Compound  Symmetry  Functional  Elastic tensor component C46 [GPa]
La4SiSbTe2  P2/m, No. 10  r2SCAN+rVV10  20.4